ωB97X-D3(BJ) run on gaseous GaMe(NHtBu)⁻, singlet, anion of: (tert-butylamido)(methyl)gallium finished: zero-point energy EZP = 4.657 eV
ωB97X-D3(BJ) run on gaseous WF(NH2)⁻, quartet, anion of: amidofluorotungsten finished: zero-point energy EZP = 0.688 eV, minimum harmonic frequency ω_min = 45 cm-1, largest harmonic wavenumber = 3577 cm-1